First-principles data

r2SCAN ΔSCF on r2SCAN+rVV10 geometries predicts that a surface Mo atom (bonded to 10 Mo, and to Ru of the adsorbate; level with the adsorbate-free surface's top heavy atom; one of 2 alike) beside intact adsorbed RuCp2 on bare Mo(110) surface (coverage 0.89 × 10¹⁴ cm⁻²) (remark: its lab check passed, but had no case like this; partly dissociated, with a bond stretched by over 18%) has a Mo 3d5/2 core-level binding energy (CLBE, Fermi-level reference, aligned to one measured peak) of 227.86 eV, a ΔBE(Mo 3d5/2) vs. the substrate peak of -0.04 eV, an initial-state contribution to the Mo 3d5/2 core-level shift relative to the substrate peak of -0.02 eV and a screening component of the substrate-referenced molybdenum 3d5/2 binding-energy shift of -0.02 eV.